According to LAK on r2SCAN geometries, an In atom (neighbours O at 2.07, 2.13, 2.16, 2.21, 2.33 and 2.34 Å; nearest metal In at 3.03 Å; 5.02 Å from the defect) at an O vacancy holding one H (charge 0; as H on metal; the missing O was bonded to 1 In, 1 Ga and 2 Zn; nearest metals Ga at 1.8 Å, Zn at 1.9 Å, Zn at 2.2 Å, In at 2.4 Å and Zn at 3.4 Å) in a-InGaZnO4 (cooling rate 270 K/ps) (remark: a learned potential made the glass; it may ionize in a larger cell; this form is never the stable one in HSE06) has a s-orbital spin population in the atom's PAW sphere of 0.002 electrons, a p-projected spin density integrated over the atomic PAW sphere of 0.000 electrons and a d contribution to the atomic spin moment inside the PAW sphere of 0.000 electrons.